Simulation summary

compound	system	method	remark	result
SiCl2F adsorbed on the Si-terminated NbSi2(10-12) surface	-	r2SCAN+rVV10//rev-vdW-DF2	the same calculation in rev-vdW-DF2 missed its lab check	ΔEf [HF(g)/SiH4(g)/HCl(g)/H2(g) reference] -3.75 eV
CH3C(O)C(CH)CH2 on Ru(10-11)	-	optB88-vdW//rev-vdW-DF2	the same calculation in rev-vdW-DF2 missed its lab check	E_form (ref. CH4(g), H2O(g), H2(g)) 3.37 eV
CH3C(CH)OH on Ir(211)	-	optB88-vdW//rev-vdW-DF2	the same calculation in rev-vdW-DF2 missed its lab check	E_form (ref. CH4(g), H2O(g), H2(g)) 1.64 eV
Al(C2H5)Cp adsorbed on Al-terminated Al3Ta(110)	-	r2SCAN+rVV10//rev-vdW-DF2	the same calculation in rev-vdW-DF2 missed its lab check	energy of formation from Al(s), CH4(g) and H2(g) 7.00 eV
interstitial O2 in amorphous In-Zn-O (In:Zn = 1:3)	referenced to O2 gas with the Fermi level at the bottom of the conduction band, in the configuration beside a void that for defect charge 0 is triplet O2, one oxygen atom bonded to no metal and the other to zinc at 2.47 Å	DFT-HSE06	a learned potential made the glass; not checked against measurements, and a related check on crystals missed; without dispersion; one site in one model; includes a lasting rearrangement of the glass	defect formation energy E^f[X^q] for q = -2 0.57 eV
O interstitial in amorphous In-Ga-O (In:Ga = 1:1)	at a site where it rests at charge 0 as a peroxide ion, with O bonded to Ga at 1.96 Å, Ga at 2.01 Å, and O bonded to Ga at 1.89 Å, Fermi level at the conduction band minimum, against ½O2	HISS	a learned potential made the glass; not checked against measurements, and a related check on crystals missed; a single hole may be bound too weakly; one site in one model	defect formation energy E^f[X^q] for q = -1 0.06 eV
RhH(PF3)2 adsorbed on the Al/Rh termination of RhAl(110)	-	optB88-vdW//rev-vdW-DF2	the same calculation in rev-vdW-DF2 missed its lab check	formation energy (reference phases: Rh(s), HF(g), PH3(g), H2(g)) -5.90 eV
substitutional F at the O site in a-InGaZnO with In:Ga:Zn = 1:1:4	oxygen position formerly bound to gallium (1.82 Å) and zinc (1.89, 1.92 Å), electron chemical potential at the CBM, atomic references ½F2 and ½O2	DFT-HSE06	a learned potential made the glass; not checked against measurements; one site in one model	defect formation energy E^f[X^q] for q = +1 -0.58 eV; defect formation energy E^f[X^q] for q = -1 1.72 eV